Calculated properties

Within r2SCAN+rVV10, Re on Mo's site beside O on S's site in free-standing monolayer 2H-MoS2 (remark: not checked against measurements) is found to have an E_bind (neutral pair from neutral constituents, positive = bound) of -0.12 eV.